First-principles data

crystal, system, method, result
hexagonal gallium mononitride, "Mn_Ga–Si_Ga pair, charge +1, spin 2, about Cs symmetry, nucleus: Ga with 4 N at 1.93 to 1.95 Å, 3.23 Å from the atom with the most spin, mean of 2 alike", PBEsol on HSE06 geometries, quadrupole coupling eQVzz/h of ⁶⁹Ga -2.54 MHz; net spin on the atom (in its Voronoi cell) 0.016 electrons
monoclinic gallium sesquioxide, "point defect Au_Ga, charge +1, spin 1/2, on the Ga site with 6 O at a mean 2.00 Å, about C1 symmetry, nucleus: Ga with 4 O at 1.83 to 1.85 Å, 3.42 Å from the atom with the most spin", HSE, quadrupole coupling eQVzz/h of ⁶⁹Ga 12.2 MHz; field-gradient asymmetry η 0.65; net spin on the atom (in its Voronoi cell) 0.002 electrons; net s spin on the atom (in its PAW sphere) -0.001 electrons; net d spin on the atom (in its PAW sphere) 0.003 electrons